Simulation summary

With HSEsol, we obtain for MnNbAl in P63/mmc (in the TiNbAl lattice) a spin polarisation in the vicinity of the Fermi level of 11.31 % and a maximum site-projected spin moment of 3.937 μB.

With GGA-PBEsol, we obtain for FePdPt2 in P4/mmm (uniaxially strained by +1.5% along [110]) (remark: doubtful) a spin polarisation in the vicinity of the Fermi level of -42.73 %.